Calculated properties

| formula | space group | system | functional | result |
|---|---|---|---|---|
| rhombohedral CaNb2CN2 | R-3m | - | r²SCAN with the coupling to phonons | Sommerfeld coefficient γ (r2SCAN, SOC-corrected where applicable) 3.47 mJ/(mol K²) |
| orthorhombic Nb2H3 | Fdd2 | spin-orbit: if heavy | r²SCAN with the coupling to phonons | Sommerfeld coefficient γ (r2SCAN, SOC-corrected where applicable) 8.93 mJ/(mol K²) |
| rhombohedral Hf4C3N | R-3m | - | Eliashberg theory (on r²SCAN's linear response, with PBEsol's spin-orbit correction) | Sommerfeld coefficient γ (r2SCAN, SOC-corrected where applicable) 3.53 mJ/(mol K²); anisotropic Migdal–Eliashberg critical temperature T_c (r²SCAN, SOC-corrected where applicable) 0.0 K; EPC constant λ 0.30; r2SCAN-based isotropic Migdal–Eliashberg critical temperature corrected for spin-orbit interaction where applicable 0.0 K; product λ⟨ω²⟩ of EPC constant and mean square phonon frequency in r2SCAN, with any SOC correction 814 meV²; logarithmically averaged phonon energy ħω_log 36.5 meV |
| tetragonal Sc4GeS3 | P4/mmm | spin-orbit: if heavy | r²SCAN with the coupling to phonons | Sommerfeld coefficient γ (r2SCAN, SOC-corrected where applicable) 12.21 mJ/(mol K²) |
| Mo3B4 | Immm | spin-orbit: if heavy | r²SCAN with the coupling to phonons | Sommerfeld coefficient γ (r2SCAN, SOC-corrected where applicable) 13.14 mJ/(mol K²) |
| Sc5CN4 | I4/m | - | r²SCAN with the coupling to phonons | Sommerfeld coefficient γ (r2SCAN, SOC-corrected where applicable) 8.14 mJ/(mol K²) |
| hexagonal Zr3GeN2 | P6_3/mmc | - | r²SCAN with the coupling to phonons | Sommerfeld coefficient γ (r2SCAN, SOC-corrected where applicable) 6.80 mJ/(mol K²) |
| MoTc4Si3 | C2/m | - | r²SCAN with the coupling to phonons | Sommerfeld coefficient γ (r2SCAN, SOC-corrected where applicable) 34.35 mJ/(mol K²) |